Calculated properties

compound  symmetry  case  functional  remark  result
cubic Ir3 Ta1  Pm$\bar{3}$m  mode I cleavage on (100), L12 structure  DFT-r2SCAN  this method missed its lab check; leaves out plastic flow and lattice trapping  minimum Griffith mode-I fracture toughness over crack-front directions 2.02 MPa m^0.5; Griffith fracture toughness K_Ic (max. over crack front orientations) 2.04 MPa m^0.5
hexagonal C  P6$_{3}$/mmc  mode I cleavage on (11$\bar{2}$0), graphitic structure  r2SCAN+rVV10  this method missed its lab check; may depend on the slab's thickness; the clean faces are a reconstruction, which may need heat to form; leaves out plastic flow and lattice trapping  minimum Griffith mode-I fracture toughness over crack-front directions 0.99 MPa m^0.5; Griffith fracture toughness K_Ic (max. over crack front orientations) 2.76 MPa m^0.5
InGaZnO4  R3m  cleavage on the (0001) plane, cation-ordered R3m structure  DFT-r2SCAN  this method missed its lab check; a lower structure may be missing; may depend on the slab's thickness; leaves out plastic flow and lattice trapping  Griffith fracture toughness K_Ic 0.83 MPa m^0.5
hexagonal Au1 Sn1  P6$_{3}$/mmc  mode I cleavage on (0001), NiAs-type structure  DFT-r2SCAN  this method missed its lab check; the clean faces are a reconstruction, which may need heat to form; leaves out plastic flow and lattice trapping  minimum Griffith mode-I fracture toughness over crack-front directions 0.353 MPa m^0.5; Griffith fracture toughness K_Ic (max. over crack front orientations) 0.354 MPa m^0.5
rhombohedral Al2 O3  R$\bar{3}$c  mode I cleavage on (01$\bar{1}$1), corundum-type structure  DFT-r2SCAN  this method missed its lab check; may depend on the slab's thickness; leaves out plastic flow and lattice trapping  minimum Griffith mode-I fracture toughness over crack-front directions 1.41 MPa m^0.5; Griffith fracture toughness K_Ic (max. over crack front orientations) 1.42 MPa m^0.5